Formula & Space group & Case & Method & Remark & Result \\
\hline
rhombohedral SnGeSeTe & R3m & +1.5% biaxial strain in the (0001) plane & BEEF-vdW & - & computed E$_{g}$ 0.7 eV \\
rhombohedral Cd$_{4}$SnTe$_{5}$ (cadmium tin telluride) & R3m & on the lattice of Cd4ZnTe5 & r²SCAN & - & lowest Γ-point phonon frequency excluding acoustic modes (imaginary reported as negative) -28.06 cm-1 \\
Ca2Mg3Pd & R-3m & - & r²SCAN+SOC & doubtful & electronic density of states near the Fermi level (within about 0.2 eV) 0.525 states/eV per atom \\
Zr2SSeTe2 & P3m1 & - & LAK & - & electronic density of states near the Fermi level (within about 0.2 eV) 0.444 states/eV per atom \\
tetragonal Ir$_{2}$PtNi intermetallic & I-4m2 & -0.75% biaxial strain in the (001) plane & WC & - & computed E$_{g}$ 0.0 eV \\
tetragonal MoRu$_{3}$Al$_{2}$ intermetallic & P4/mmm & - & HSE & - & elastic stiffness c33 422.4 GPa; elastic stiffness c44 126.3 GPa; ν$_{H}$ 0.299; polycrystalline longitudinal sound velocity 6.580 km s⁻¹; transverse sound velocity v$_{t}$ of the polycrystalline aggregate 3.524 km s⁻¹; Θ$_{D}$ (elastic) 490.9 K \\
triclinic BaPtSe$_{6}$ (barium platinum selenide) & P-1 & - & GW (G0W0 from HSE06) & - & computed direct gap E$_{g}$,dir 2.393 eV \\
monoclinic CuCdInS$_{3}$ (copper cadmium indium sulfide) & Cm & - & DFT-LDA & - & lowest Γ-point phonon frequency excluding acoustic modes (imaginary reported as negative) 54.16 cm-1 \\
rhombohedral Cd$_{7}$S$_{4}$Te$_{3}$ & R3m & - & Stillinger-Weber (force field) & - & G$_{H}$ 27.12 GPa; VRH Young's modulus 68.89 GPa; elastic stiffness c11 84.34 GPa; elastic stiffness c12 30.73 GPa; elastic stiffness c13 30.64 GPa; elastic stiffness c33 98.18 GPa \\
tetragonal YCu$_{4}$Zn$_{2}$ intermetallic & I4/mmm & - & SevenNet-0 (machine-learned potential) & - & B$_{0}$ 104 GPa \\
monoclinic Cu$_{2}$MgSiSeTe$_{3}$ & Cm & +1.5% biaxial strain in the (001) plane & r²SCAN & without LO-TO splitting & maximum zone-center phonon frequency (no LO-TO splitting) 363 cm-1 \\
MgCN2 & R-3m & +0.75% biaxial strain in the (0001) plane & SevenNet-0 (machine-learned potential) & - & volume 11 Å3/atom \\
trigonal Pd$_{2}$Ga$_{3}$ intermetallic & P-3m1 & - & SG4 & - & enthalpy of formation -0.6 eV per atom \\
monoclinic Ga$_{2}$Lu$_{2}$SiGe$_{3}$O$_{14}$ & C2/m & - & SevenNet-0 (machine-learned potential) & - & volume 10 Å3/atom \\
tetragonal Ca$_{2}$LaSc intermetallic & P4mm & on the lattice of Ca2LaY & GGA-PBEsol & - & (ρλ)_ab 36.80 10⁻¹⁶ Ω m²; c-axis resistivity–mean free path product 43.00 10⁻¹⁶ Ω m² \\
orthorhombic In$_{2}$Al$_{3}$NAs$_{4}$ & Imm2 & - & SCAN+rVV10 & - & E$_{mix}$ (ref. In$_{5}$NAs$_{4}$ and Al$_{5}$NAs$_{4}$, both Imm2) 58.48 meV per atom \\